formula, space group, method, remark, G_H [GPa], polycrystalline Young's modulus (Hill) [GPa], highest Gamma-point phonon wavenumber of the calculated cell [1/cm], mixing enthalpy with respect to Pmm2 Co₂Cu₅Al and Pmm2 Co₂Ag₅Al [meV/atom], VRH Poisson's ratio, "speed of sound (longitudinal, polycrystalline) [km/s]"
AlAg₃Cu₂Co₂, #99, EAM (force field), doubtful: it relaxed to a cell whose proportions differ from the given one's by over 8%, 41.40, 112.1, 275.8, 33.44, 0.354, 4.632